Task: estimate the r2SCAN meta-GGA result for BaCa6Mg (space group R-3m, #166).
Answer: visible light transmission (VLT) through a 10 nm film 57 %, hyperbolic bandwidth 0.00 eV and average interband ε₂ between 800 and 2500 nm 33

Q: What does r2SCAN+rVV10 shifted to the HSE06 gap give for vacancy-ordered double perovskite Cs2RuBr6?
A: The static refractive index n(0) is 2.11, the electronic part of the relative permittivity (ε_el) is 4.44, the refractive index n (λ = 589 nm) is 2.19, the direct absorption onset at α = 1 μm⁻¹ is 1.80 eV, the calculated absorption onset energy minus bandgap is 0.22 eV and the direct absorption onset at α = 10 μm⁻¹ is 1.88 eV.

Q: What does r2SCAN meta-GGA give for Y2CrZnC (space group P4/mmm, #123)?
A: The 2p-projected electron count per C site in the occupied bands is 3.4 and the centre of gravity of the occupied C 2p states with respect to the Fermi energy is -3.15 eV.

Q: What does r2SCAN meta-GGA give for full-Heusler Co2MnSb?
A: The relative change in magnetic moment per unit volumetric strain, (dM/M)/(dV/V) is 0.23 and the hydrostatic bulk modulus is 181 GPa.

Q: What does r2SCAN meta-GGA give for Co4AgGa5 (space group P4/mmm)?
A: The volume per atom is 12.7 Å³/atom.

Q: What does r2SCAN meta-GGA give for LiNiPaSe3 (space group P21/m)?
A: The valence-band hole effective mass at an angle of 2° to a is 5.5 m_e and the hole effective mass along the b axis is 5.8 m_e.

Task: estimate the r2SCAN+rVV10 shifted to the HSE06 gap result for KErTe4 (space group P4/nbm, #125).
Answer: static refractive index n(0) 3.10, electronic part of the relative permittivity (ε_el) 9.63, refractive index n (λ = 589 nm) 4.38, long-wavelength birefringence 0.981, 589 nm birefringence 2.464 and direct absorption onset at α = 1 μm⁻¹ 1.87 eV

Task: estimate the r2SCAN meta-GGA result for pyrite-type RuS2.
Answer: 4d-projected electron count per Ru site in the occupied bands 7.1, centre of gravity of the occupied Ru 4d states with respect to the top of the valence band -1.71 eV, 3p-projected electron count per S site in the occupied bands 4.2 and centre of gravity of the occupied S 3p states with respect to the top of the valence band -4.40 eV